DFT results

Calculations on ScAgHfS$_{4}$ (space group Imma) with PET-OMAD-S (machine-learned potential) yield an atomic volume of 21.1 Å3/atom.
With PET-OMat-S (machine-learned potential), we obtain for InBiO$_{2}$ (space group P6$_{3}$/mmc) an atomic volume of 17.4 Å3/atom.